Computed values

Task: estimate the r²SCAN result for FeCoPb (P63/mmc).
Answer: magnetic moment 1.40 μ_B/atom

Task: estimate the PBE result for Lu5Mn2C7 (#65).
Answer: atomic volume 12.8 Å3/atom

Task: estimate the mBJ result for orthorhombic zinc germanium nitride (+1.5% strain applied along the [100] axis).
Answer: electron effective mass m* 0.25 m₀

Q: What does HSE06 give for Mn3Sn (Pm-3n) (remark: not the ground state)?
A: The magnetic moment is 3.02 μ_B/atom.